Crystal & Space group & System & Theory & Average DOS within approximately ±0.2 eV of the Fermi level [states/eV per atom] \\
\hline
HfTiH$_4$(11-20) slab & R-3m & 8.2 Å film & PBE & 0.485 \\